{"formula": "Ca3BiClBr2", "sg": "P4/mmm", "xc": "GGA-PBEsol", "electron effective mass [electron masses]": 0.38}
{"formula": "Ti2Fe3Al", "sg": "P4/mmm", "xc": "PET-OMat-S (machine-learned potential)", "volume [Å³ per atom]": 12.5}
{"formula": "MoSe2 (molybdenum diselenide)", "sg": "Pa-3", "xc": "DFT-LDA", "density of states within about 0.4 eV of the Fermi level [states/eV per atom]": 1.019, "spin polarisation near the Fermi level [%]": -1.06, "largest spin moment on one atom [μB]": 0.832}
{"formula": "wurtzite ZnO", "sg": "P63mc", "case": "+0.75% shear strain between [11-20] and [1-100]", "xc": "HSE", "mean distance to the nearest neighbour [Å]": 1.982, "shortest distance from O to its first shell of neighbours [Å]": 1.982, "longest distance from O to its first shell of neighbours [Å]": 1.992}
{"formula": "Mn6FeInO2", "sg": "Fm-3m", "case": "-1.2% (001) biaxial strain", "xc": "PBEsol+DMFT", "theoretical band gap [eV]": 0.00}
{"formula": "Al5Sb3Te3", "sg": "Pmm2", "xc": "r²SCAN", "formation energy [eV per atom]": -0.38}
{"formula": "PdNi2Sn", "sg": "P4/mmm", "xc": "GGA-PBEsol", "remark": "without LO-TO splitting", "highest zone-center phonon [cm⁻¹]": 249}
{"formula": "Cs2TeO2F4", "sg": "I4/mmm", "xc": "GGA-PBEsol", "formation energy [eV per atom]": -2.15}
{"formula": "Ag2SbGaTe4", "sg": "Ama2", "xc": "GGA-PBEsol", "formation energy [eV per atom]": -0.03}
{"formula": "MnPd2", "sg": "Cmcm", "xc": "DFT-LDA", "remark": "not the ground state; doubtful: it includes the strain energy of another functional's geometry", "formation energy [eV per atom]": 0.04}
{"formula": "Si4Ge3Sn", "sg": "Pmm2", "case": "+4.5% biaxial strain in the (010) plane, other dimensions held", "xc": "r²SCAN", "remark": "without LO-TO splitting", "highest zone-center phonon [cm⁻¹]": 377}
{"formula": "CsNa2AsO4", "sg": "I-42m", "xc": "HSE", "remark": "doubtful: two programs disagree under PBEsol", "lattice constant c [Å]": 7.859}